DFT results

Q: What does r2SCAN give for Fe2Nd2O3Se2 (I4/mmm, tetragonal)?
A: The rigidity modulus is 47 GPa and the Young's modulus (Y) is 120 GPa.

Q: What does r²SCAN+U give for NiCoO3 (R3)?
A: The rigidity modulus is 117 GPa and the Young's modulus (Y) is 299 GPa.

Q: What does r2SCAN give for GaFeIr2 (P4/mcc, tetragonal)?
A: The rigidity modulus is 81 GPa and the Young's modulus (Y) is 220 GPa.

Task: estimate the r²SCAN+U result for Re2Ni2Cu3O12 (Pn-3, cubic).
Answer: rigidity modulus 91 GPa and Young's modulus (Y) 233 GPa